PBE+U predicts that Ba3Sr2V5O14 [P1] has a formation energy from the elements of -2.88 eV/atom. PBEsol gives Mn6FeCo5 [Immm, #71] a formation energy from the elements of 0.03 eV/atom.